DFT results

* Bi2Ti2O7 in #12, (110)-oriented surface, 5.6 Å thick: DFT-PBEsol IP 6.7 eV
* TaNb3Ru12 in Im-3m: hybrid DFT (HSE06) volume 14 A^3/atom